Simulation summary

| Compound | Case | Method | Remark | Ionisation energy [eV] |
|---|---|---|---|---|
| CaCl2 | sheet, two layers, parallel, Cl over a deeper Cl | PBE+D3(BJ) | - | 8.0 |
| InS | free-standing 2D crystal, two layers, parallel, S over In | HSE06@PBE | - | 6.5 |
| SnS2 | free-standing 2D crystal, two layers, turned 180°, S over Sn | HSE06 hybrid DFT | - | 7.3 |
| HfSe2 | free-standing 2D crystal, two layers, parallel, Se over a deeper Se | r2SCAN meta-GGA | - | 5.8 |
| CdCl2 | free-standing 2D crystal, two layers, parallel, Cl over Cd | HSE06 hybrid DFT | - | 8.9 |
| ordered AlTe0.5Se0.5 | free-standing 2D crystal, two layers, parallel, Se over Al | PBE+D3(BJ) | doubtful | 5.1 |
| Cd2AsI | free-standing 2D crystal | DFT-LDA | doubtful | 4.5 |
| WSSe | sheet, two layers, turned 180°, S over a hollow | PBE+D3(BJ) | doubtful | 4.3 |
| MoS2 | free-standing 2D crystal, two layers, parallel, S over a hollow | HSE06 hybrid DFT | doubtful | 5.8 |
| SnSSe | sheet | DFT-LDA | doubtful | 6.4 |
| BiSbTe3 | free-standing 2D crystal | HSE06 hybrid DFT | doubtful | 5.3 |
| PtO2 | sheet | DFT-LDA | - | 7.0 |
| InSe | sheet | PBE+D3(BJ) | - | 6.0 |
| WS2 | free-standing 2D crystal, two layers, parallel, S over W | r²SCAN+rVV10 | doubtful | 5.5 |
| ordered In0.5Ga0.5S | free-standing 2D crystal | PBE+D3(BJ) | doubtful | 6.3 |
| MoSe2 | sheet, two layers, parallel, Se over a hollow | PBE+SOC | doubtful | 5.0 |